DFT results

PbNaCs₄NS₃ [P-1, triclinic]
functional: DFT-r2SCAN
average volume per atom: 40.5 Å³ per atom

HfO₄C [P-6m2, hexagonal]
functional: r2SCAN+rVV10
magnetic moment: 0.00 μ_B/atom

FeLiSe₂ [P3m1, trigonal]
functional: r2SCAN+rVV10
bulk modulus B: 38 GPa

Ba2LaF7 [Immm]
functional: PBE0
calculated Eg: 9.16 eV